Computed values

formula  space group  system  functional  remark  highest optical phonon frequency at Γ [cm^-1]
Pt2Al3  P-3m1  -0.8% biaxial strain in the (0001) plane  PBEsol  without LO-TO splitting  357